Calculated properties

crystal; system; functional; remark; ¹⁷O QCC (C_Q) [MHz]
a-InGaZnO4 (cooling rate 3 K/ps); "O atom (bonded to 1 In, 2 Ga and 1 Zn; 2.71 Å from the defect) at an O vacancy holding one H (charge -1; as H on metal; the missing O was bonded to 1 In, 1 Ga and 1 Zn; nearest metals In at 1.7 Å, Ga at 1.8 Å, Zn at 2.1 Å, Zn at 2.8 Å and Ga at 3.1 Å)"; HSE06 on r2SCAN geometries; "such values missed their lab check; a learned potential made the glass; metals trap two of the electrons, and in HSE06 such forms are almost never as stable as charge +1"; -4.98